First-principles data

Q: What does HISS give for the (001) surface of FrRb2TaTe4 (I-42m) (9.2 Å film) (remark: doubtful: it includes the strain energy of another functional's geometry)?
A: The surface energy per unit area is 0.12 J/m^2.

Task: estimate the r2SCAN result for the (100) surface of Mo3CrC4 (#44) (film 7.1 angstroms in thickness).
Answer: surface energy per unit area 3.41 J/m^2

Task: estimate the r2SCAN+SOC result for the (001) surface of Hf2C (#227) (film 13.8 angstroms in thickness) (remark: doubtful: it includes the strain energy of another functional's geometry).
Answer: surface energy per unit area 2.04 J/m^2

Task: estimate the PBEsol result for the (100) surface of Mg2LaSnGe (#107) (film 8.8 angstroms in thickness).
Answer: surface energy per unit area 1.09 J/m^2

Q: What does PBEsol give for the (010) surface of Ag2PbBr4 (#12) (film 11.2 angstroms in thickness)?
A: The surface energy per unit area is 0.17 J/m^2.

Q: What does r2SCAN+SOC give for the (001) surface of Fe3Co2 (#139) (film 7.0 angstroms in thickness) (remark: doubtful: it includes the strain energy of another functional's geometry)?
A: The surface energy per unit area is 2.77 J/m^2.

Q: What does r2SCAN+SOC give for the (110) surface of CaYAuGe (F-43m) (7.5 Å film)?
A: The surface energy per unit area is 0.84 J/m^2.

Task: estimate the PET-OMat-S (machine-learned potential) result for the (10-11) surface of Co2PdNi2 (#166) (film 6.6 angstroms in thickness).
Answer: surface energy per unit area 2.08 J/m^2